Computed values

At the PBEsol on r2SCAN geometries level, V impurity in MoN (Pnma) (rich limits set by the pure elements or spontaneous vacancies, ignoring other compounds) (remark: the same calculation in r2SCAN missed its lab check; the perfect host can distort, which makes this less sure; this route is in doubt) shows a Q (V_Mo mechanism, equilibrium, Mo-rich, from the most stable site) of 3.73 eV and an equilibrium Ea for Mo-vacancy-assisted diffusion from the ground-state site, N-rich of 2.66 eV.